Computed values

When As on Si's site in beta-Si3N4 in P63/m (net spin 1 μB at charge 0 and 0 μB at charge -1, in a metastable form at charge -1) is calculated with r2SCAN + one-dimensional multiphonon theory with HSE06 coupling (remark: one charge is never the lowest (negative U); one vibration describes it poorly; other routes probably dominate; depends on where the coupling is taken; such values missed their lab check badly, and real capture can be far faster), the direct nonradiative multiphonon hole capture cross section at T = 300 K, initial charge state -1 is 1.7e-18 cm².
When the Be interstitial (Be_i) in Si (net spin 1 μB at charge +1 and 0 μB at charge 0, in a metastable form at charge 0) is calculated with r2SCAN + one-dimensional multiphonon theory with HSE06 coupling (remark: from an extrapolated curve; other routes probably dominate; such values missed their lab check badly, and real capture can be far faster), the direct multiphonon electron capture cross-section at 300 K, charge state +1 is 6.4e-14 cm².
When Ir substituting for Ga (Ir_Ga) in CuAu-I ordered InGaAs2 (net spin 1 μB at charge +1 and 2 μB at charge 0) is calculated with r2SCAN + one-dimensional multiphonon theory with HSE06 coupling (remark: the spin is unsure; one charge would lose its carrier to a band; from an extrapolated curve; such values missed their lab check badly, and real capture can be far faster), the direct nonradiative multiphonon hole capture cross section at T = 300 K, initial charge state 0 is 2.6e-15 cm².
When the vacancy–Ca complex (Vac_N–Ca_Ga) in GaN (net spin 1 μB at charge +1 and 0 μB at charge 0) is calculated with HSE06 + one-dimensional multiphonon theory (remark: other routes probably dominate; such values missed their lab check badly, and real capture can be far faster), the direct multiphonon electron capture cross-section at 300 K, charge state +1 is 3.1e-18 cm², the direct multiphonon electron capture cross-section at 150 K, charge state +1 is 2e-19 cm², the direct multiphonon electron capture cross-section at 450 K, charge state +1 is 2.8e-17 cm², the direct multiphonon rate coefficient for electron capture at T = 300 K into the defect with initial charge q = +1 is 8.2e-11 cm³/s and the activation energy of the electron capture cross-section near 300 K, charge state +1 is 0.13 eV.